Simulation summary

Lu2Pt2In (space group P4/mbm) | r²SCAN | mass density: 13.63 g/cc | energy relative to the most stable decomposition products: 26 meV/atom | E<sub>coh</sub> per atom: 5.66 eV atom⁻¹ | density of states at the Fermi energy: 0.52 per eV per atom
triclinic AgBi<sub>2</sub>KO<sub>4</sub> (space group #2) | r²SCAN | mass density: 7.22 g/cc | energy relative to the most stable decomposition products: 55 meV/atom | E<sub>coh</sub> per atom: 3.59 eV atom⁻¹
orthorhombic N<sub>2</sub>SiSn (space group #46) | r²SCAN | mass density: 5.74 g/cc | E<sub>coh</sub> per atom: 4.92 eV atom⁻¹
monoclinic MgMnNaO<sub>8</sub>P<sub>2</sub> (space group #8) | r2SCAN+U | mass density: 3.38 g/cc | energy relative to the most stable decomposition products: 31 meV/atom
tetragonal CdCr<sub>8</sub>Ge<sub>3</sub>S<sub>16</sub> (space group #115) | r²SCAN | mass density: 3.83 g/cc | energy relative to the most stable decomposition products: 64 meV/atom | E<sub>coh</sub> per atom: 3.95 eV atom⁻¹ | density of states at the Fermi energy: 0.24 per eV per atom
hexagonal Cs<sub>2</sub>ILaO<sub>6</sub> (space group #186) | r2SCAN+rVV10 | mass density: 5.64 g/cc | energy relative to the most stable decomposition products: 35 meV/atom | E<sub>coh</sub> per atom: 4.27 eV atom⁻¹
Fe2MnSi (space group Fm-3m) | GGA-PBE | mass density: 7.40 g/cc | energy relative to the most stable decomposition products: -2 meV/atom | E<sub>coh</sub> per atom: 4.91 eV atom⁻¹ | density of states at the Fermi energy: 0.78 per eV per atom
rhombohedral Br<sub>4</sub>CdMn (space group #166) | r2SCAN+rVV10 | mass density: 4.87 g/cc | energy relative to the most stable decomposition products: 4 meV/atom | E<sub>coh</sub> per atom: 2.92 eV atom⁻¹
orthorhombic GdNiSi<sub>2</sub> (space group #63) | r2SCAN+rVV10 | mass density: 6.95 g/cc | energy relative to the most stable decomposition products: -33 meV/atom | E<sub>coh</sub> per atom: 5.58 eV atom⁻¹ | density of states at the Fermi energy: 0.36 per eV per atom
monoclinic Ca<sub>2</sub>IrSi<sub>2</sub> (space group #15) | r²SCAN | mass density: 5.40 g/cc | E<sub>coh</sub> per atom: 4.86 eV atom⁻¹ | density of states at the Fermi energy: 0.309 per eV per atom
orthorhombic ClLaSe (space group #62) | r2SCAN+rVV10 | mass density: 5.59 g/cc | energy relative to the most stable decomposition products: -26 meV/atom | E<sub>coh</sub> per atom: 5.36 eV atom⁻¹
cubic BH<sub>4</sub>Na (space group #216) | r²SCAN | mass density: 1.03 g/cc | energy relative to the most stable decomposition products: 27 meV/atom | E<sub>coh</sub> per atom: 3.12 eV atom⁻¹ [experiment: BH4Na (cubic, Fm-3m): density 1.074 g/cm³ (293 K)]
cubic GeMoRu (space group #216) | GGA-PBE | mass density: 8.79 g/cc | E<sub>coh</sub> per atom: 5.70 eV atom⁻¹ | density of states at the Fermi energy: 0.11 per eV per atom
Fe5Rh3 (space group Im-3m) | r²SCAN | mass density: 9.35 g/cc | energy relative to the most stable decomposition products: -5 meV/atom | E<sub>coh</sub> per atom: 5.17 eV atom⁻¹ | density of states at the Fermi energy: 0.27 per eV per atom
trigonal Se<sub>2</sub>Zr (space group #164) | GGA-PBE | mass density: 4.81 g/cc | E<sub>coh</sub> per atom: 5.17 eV atom⁻¹ [experiment: density 5.47 g/cm³, cohesive energy 5.09 eV per atom (heats of formation)]
rhombohedral Co<sub>2</sub>Ge<sub>3</sub>S<sub>3</sub> (space group #148) | r²SCAN | mass density: 5.54 g/cc | energy relative to the most stable decomposition products: 72 meV/atom | E<sub>coh</sub> per atom: 4.09 eV atom⁻¹ | density of states at the Fermi energy: 0.01 per eV per atom [experiment: CoGe1.5S1.5 (alloy, skutterudite-type, ordered anions, R3): density 5.57 g/cm³ (298 K, X-ray density)]
hexagonal MoO<sub>6</sub>Ra<sub>2</sub>Sr (space group #186) | r²SCAN | mass density: 6.83 g/cc | energy relative to the most stable decomposition products: 91 meV/atom | E<sub>coh</sub> per atom: 5.47 eV atom⁻¹
monoclinic F<sub>2</sub>OTh (space group #12) | r²SCAN | mass density: 8.58 g/cc | E<sub>coh</sub> per atom: 6.94 eV atom⁻¹ [experiment: F2OTh (phase not stated): density 9.1 g/cm³]
zeta-C<sub>3</sub>Nb<sub>4</sub> | GGA-PBE | mass density: 7.72 g/cc | energy relative to the most stable decomposition products: 30 meV/atom | E<sub>coh</sub> per atom: 7.93 eV atom⁻¹ | density of states at the Fermi energy: 0.28 per eV per atom
tetragonal AsTeU (space group #139) | r2SCAN+rVV10 | mass density: 9.59 g/cc | energy relative to the most stable decomposition products: -53 meV/atom | E<sub>coh</sub> per atom: 4.85 eV atom⁻¹ | density of states at the Fermi energy: 0.54 per eV per atom [experiment: density 9.836 g/cm³ (UGeTe type, X-ray diffraction)]
tetragonal As<sub>4</sub>OsTh<sub>5</sub> (space group #129) | GGA-PBE | mass density: 10.21 g/cc | energy relative to the most stable decomposition products: 36 meV/atom | E<sub>coh</sub> per atom: 6.31 eV atom⁻¹ | density of states at the Fermi energy: 0.66 per eV per atom
orthorhombic AlCuS<sub>4</sub>Sn (space group #74) | r²SCAN | mass density: 4.22 g/cc | energy relative to the most stable decomposition products: -4 meV/atom | E<sub>coh</sub> per atom: 3.99 eV atom⁻¹ [experiment: AlCuS4Sn (spinel, Fd-3m): density 4.171 g/cm³ (X-ray density)]
hexagonal SnSr<sub>2</sub> (space group #189) | GGA-PBE | mass density: 4.17 g/cc | energy relative to the most stable decomposition products: 29 meV/atom | E<sub>coh</sub> per atom: 2.73 eV atom⁻¹ | density of states at the Fermi energy: 0.04 per eV per atom [experiment: SnSr2 (NiSiTi type, Pnma): density 4.29 g/cm³ (X-ray diffraction)]
monoclinic CaO<sub>5</sub>SiTi (space group #15) | r²SCAN | mass density: 3.54 g/cc | energy relative to the most stable decomposition products: -28 meV/atom | E<sub>coh</sub> per atom: 6.53 eV atom⁻¹ [experiment: density 3.5 g/cm³ (titanite)]